Computed values

clean Ru(0001) versus NH2/NH3-terminated AlN(0001) (3:1 ratio, all topmost Al atoms capped), initial uptake of tricarbonyl(trimethylenemethane)ruthenium after the inhibitor trimethoxy(propyl)silane (100 Pa; a full layer wherever it stays), precursor gas at 10 Pa by transition-state theory on r2SCAN+rVV10 (no better than guessing on published processes) (remark: this method missed its lab check on sticking probabilities; first steps on ideal surfaces, not a film's selectivity; this approach missed its lab check on selectivity; uptake on AlN may be too low; uptake on Ru(0001) may be too high) -> log10(R_Ru(0001)/R_AlN) for uptake at 150 °C 13.4, log10(R_Ru(0001)/R_AlN) for uptake at 250 °C 10.6, log10(R_Ru(0001)/R_AlN) for uptake at 350 °C 8.7